DFT results

[rev-vdW-DF2] AlCl3* → AlCl2* + Cl* on F-precovered, Al-terminated RuAl(100) (13.0 F/nm²), cell cross-section 1.07 nm^2 (remark: this method missed its lab check on clean surfaces' barriers; the barrier may be too high, as the path starts above the reactants' lowest state; the saddle has no imaginary mode on a rigid slab; the surface itself rearranges; the layer rearranges into a higher form than its reference, and a lower one may exist; it binds differently on the clean surface; the clean surface's value is doubtful): energy of the transition state less that on the clean surface, both relative to the gas = 0.86 eV
[r²SCAN] amorphous multicomponent oxide with In, Ga and Zn cations in a mole ratio of 2:1:1, Ga atom (bonded to 4 O; 3.49 Å from the defect) at an O vacancy (charge 0; the missing O was bonded to 3 In and 1 Zn; nearest metals In at 1.8 Å, Zn at 2.1 Å, In at 2.3 Å, In at 2.3 Å and Ga at 3.3 Å) (remark: such values missed their lab check; a learned potential made the glass): quadrupole coupling C_Q of ⁷¹Ga = 17.7 MHz, field-gradient asymmetry η = 0.20
[r²SCAN] layered hexagonal (held flat) GaN with Mg on 12.5% of the cation sites and W on 4.17% of the cation sites, stress-free, one quasi-random Ga40Mg6W2N48 cell (remark: not checked against measurements): energy relative to the wurtzite phase = 342.4 meV per formula unit
[r2SCAN on HSE06 geometries] zinc blende SiC, complex of a P substitutional on Si and a Si vacancy, 3C polytype, charge -1, spin 1, about Cs symmetry, nucleus: Si with 4 C at 1.83 to 1.91 Å, 3.66 Å from the atom with the most spin, mean of 2 alike (remark: the isotropic part lacks core polarization): isotropic ²⁹Si hyperfine coupling a = 10.4 MHz, axial ²⁹Si hyperfine coupling b (A∥ = a + 2b) = -0.43 MHz
[LAK on r2SCAN geometries] cubic SrTiO3 (Pm-3m) with H at 1.23% of the O positions and a dopant density of 6.2 × 10²⁰ /cm³, periodically repeated neutral dopants, lattice constants fixed at the undoped r2SCAN values, no SOC (remark: not checked against measurements): Fermi level above the conduction band edge = 0.104 eV
[r2SCAN+rVV10 on rev-vdW-DF2 geometries] bare (111)-oriented aluminum surface, ordered monolayer of the carboxylic acid C5H10O2 (R-COOH → RCOO* + ½ H2, R = butyl), Γ = 4.84 molecules nm⁻², 1/cell (remark: not checked against measurements; a thicker slab binds a little more weakly): reaction energy per molecule (from the uncoated surface and the gas, negative if favourable) = -2.04 eV
[BEEF-vdW on rev-vdW-DF2 geometries] H-terminated Si(111) (one H per surface Si atom), ordered monolayer of the alkene C13H27N (Si-H* + R-CH=CH2 → Si-CH2CH2R*, R = 11-aminoundecyl), Γ = 5.21 molecules nm⁻², 2/cell (remark: not checked against measurements): reaction energy per molecule (from the uncoated surface and the gas, negative if favourable) = -0.74 eV
[HSE06 + transition-state theory with a kT/h prefactor] SiO2 on biaxially strained Si0.5Ge0.5(001) (in-plane lattice constant of Si), Si dangling bond (backed by two Si and one Ge, a model of the Pb1 centre) near the interface, 1.0 Å into the Si0.5Ge0.5 from interface 1, total charge 0, reaction: Si• + H2O → Si-OH + H (remark: one path at one site in one model; the bonds that change differ from those named; the released atom ends up bonded, not free; an end point may not be fully relaxed; not checked against measurements): log10 of the zero-point-corrected forward rate per second (at 125 °C) = -6.8, log10 of the zero-point-corrected forward rate per second (at 400 °C) = 1.5
[r2SCAN+rVV10 + harmonic transition-state theory on rescaled rev-vdW-DF2 geometries and vibrations] outward diffusion of C at the Si/Ti-terminated TiSi(210) surface, axes b < c < a, 1.0 C atoms/nm², from its most stable site 2.15 to 4.3 Å deep to that up to 2.15 Å deep (remark: not checked against measurements): log10 of the rate constant in s⁻¹ (200 °C) = -2.7, log10 of the rate constant in s⁻¹ (300 °C) = 0.0, log10 of the rate constant in s⁻¹ (400 °C) = 2.0
[ωB97M-V/SMD//B3LYP-D4] cleavage of the Ge–O bond by H3PO4 in water for the Ge(OH)-OGeOH cluster model of GeO, 3 additional explicit H₂O, etchant at 1 mol L⁻¹, associative reaction path (remark: this method missed its lab check): Gibbs energy of the reactant complex relative to the separated reactants (25 °C) = 16.3 kJ/mol, Gibbs energy of the first intermediate relative to the separated reactants (adduct, 25 °C) = -12.0 kJ/mol, Gibbs energy of the second intermediate relative to the separated reactants (adduct, 25 °C) = -18.6 kJ/mol, Gibbs energy of the product complex relative to the separated reactants (25 °C) = -13.7 kJ/mol
[B3LYP-D4/C-PCM] fourth transition state in the aqueous cleavage of the Ge-N bond of GeF3-NHGe(OH)3 (a cluster model of the oxidised surface of a nitride of Ge) by HF, 3 further explicit waters, etchant at 1 mol/L, associative path; at this point: Ge-F forms and H transfer: Ge-N distance (bond to the leaving group) = 1.978 Å, magnitude of the imaginary frequency = 62 cm-1, Ge-F distance (forming bond) = 2.823 Å, angle between the forming bond and the bond to the leaving group = 69 degrees
[optB88-vdW//rev-vdW-DF2] the reaction AlH(CH3)2* → Al(CH3)2* + H* on Al/Sc-terminated Al3Sc(111) precovered with 2.5 acac per nm², 2.03 nm² cell, acac: acetylacetonate (remark: the same calculation in rev-vdW-DF2 missed its lab check on clean surfaces' barriers; the layer rearranges into a higher form than its reference, and a lower one may exist; the clean surface was searched harder than the layer; it binds differently on the clean surface; the clean surface's cell may differ in width): energy of the transition state less that on the clean surface, both relative to the gas = 0.49 eV
[r2SCAN+rVV10] In-for-W substitution in a freestanding 2H-phase WS2 monolayer (remark: such values missed their lab check): transition level below conduction band (-1/-2) = -0.19 eV
[r²SCAN] Ti3SiC2 [P6_3/mmc], Mo interstitial (remark: not checked against measurements): solution energy (against bulk Mo) = 2.09 eV
[ωB97M-V//ωB97X-D3(BJ)] the reactant complex of the gas-phase ligand exchange NiCl2 + GeH4 → NiHCl + GeH3Cl, triplet (remark: not checked against measurements): enthalpy at 298 K relative to the separated reactants = -26.3 kJ/mol
[HSE06 on r2SCAN geometries] amorphous multicomponent oxide with In, Ga and Zn cations in a mole ratio of 2:3:1, O atom (bonded to 3 In and 1 Zn; 2.97 Å from the defect) at an O vacancy (charge 0; the missing O was bonded to 1 In and 2 Ga; nearest metals Ga at 1.7 Å, Ga at 1.8 Å, In at 2.6 Å, In at 3.2 Å and Zn at 3.5 Å) (remark: such values missed their lab check; a learned potential made the glass): quadrupole coupling C_Q of ¹⁷O = 2.41 MHz